Calculations on Na2PdH4 [I4/mmm] with LAK (remark: doubtful: it includes the strain energy of another functional's geometry) yield an E_f of -0.3 eV/atom.

Calculations on Sr₂CaGa₂P₄ [P1] with DFT (PBEsol) yield an E_f of -0.9 eV/atom.

Calculations on Ba₄ZnAg₃Pb₄ [Imm2] with SevenNet-l3i5 (machine-learned potential) yield an E_f of -0.4 eV/atom.

With r²SCAN+SOC, we obtain for Hf3AuCu2Zn3 [P-62m] (remark: doubtful: it includes the strain energy of another functional's geometry) an E_f of -0.3 eV/atom.